DFT results

| compound | case | method | remark | mean Δa/a0 (free cell) [%] | (Δa/a)/N_dopant [Å³] | calculated lattice-strain component of ΔEg upon doping [eV] |
|---|---|---|---|---|---|---|
| InP (F-43m) at a substitutional Sn doping level of 6.1×10²⁰ cm⁻³ (In-site dopant fraction x = 3.12%) | periodic array of neutral dopants, at the undoped r2SCAN+rVV10 lattice | DFT-r2SCAN | not checked against measurements; rough, as the carriers share unlike valleys | 0.175 | 2.86 | -0.031 |
| SiGe (F-43m) at a substitutional Ga doping level of 7.3×10²⁰ cm⁻³ (Ge-site dopant fraction x = 3.12%) | ordered alloy, periodic array of neutral dopants, at the undoped r2SCAN lattice | DFT-r2SCAN | not checked against measurements | 0.014 | 0.19 | 0.001 |